First-principles data

DFT (r2SCAN) run on Ge₂NiPt (Pmc2₁) finished: ε_2^inter(0.5 eV) = 61, ε_2^inter(0.75 eV) = 43, ε_2^inter(1 eV) = 28, ε_2^inter(1.25 eV) = 24, ε_2^inter(1.5 eV) = 24, ε_2^inter(2 eV) = 24
r²SCAN+rVV10 run on Br₆KNaTc (P3̄1c) finished: VB1–VB2 splitting in the spin channel of the VBM = 0.00 eV
r²SCAN+rVV10 run on Th(SO4)(TeO3) (P21/c) finished: stiffness matrix element C11 = 71.6 GPa, stiffness matrix element C12 = 21.3 GPa, stiffness matrix element C13 = 44.2 GPa, stiffness matrix element C22 = 137 GPa, stiffness matrix element C23 = 32.2 GPa, stiffness matrix element C33 = 142 GPa
DFT (r2SCAN) run on ClF₆IRb₂ (P1) finished: volume = 20.7 Å3/atom
DFT (r2SCAN) run on Ge₄La₂Zn₃ (Cmce) finished: mean net atomic charge of La from Bader analysis = 1.43 e, mean net atomic charge of Zn from Bader analysis = 0.11 e, mean net atomic charge of Ge from Bader analysis = -0.79 e
DFT (r2SCAN) run on LaMg₈Pd₄ (I4/mmm) finished: mean net atomic charge of La from Bader analysis = 1.17 e, mean net atomic charge of Mg from Bader analysis = 1.24 e, mean net atomic charge of Pd from Bader analysis = -2.78 e
r²SCAN+rVV10 run on C11H7Br2N5O6 (P-1) finished: average Bader volume of C = 8.5 Å3, average Bader volume of H = 4.1 Å3, average Bader volume of O = 16.4 Å3, average Bader volume of N = 12.2 Å3, average Bader volume of Br = 35.8 Å3
DFT (r2SCAN) run on Bi₃CuTi₅ (P6₃/mcm) finished: L* (CIELAB colour) = 74, CIELAB a* = 0.00, CIELAB b* (+ yellow, − blue) = 7, chroma (C*_ab) = 7